Task: estimate the PBEsol result for SnSiO4 (R-3m) (remark: doubtful).
Answer: hole effective mass (harmonic mean over directions) 3.620 m_e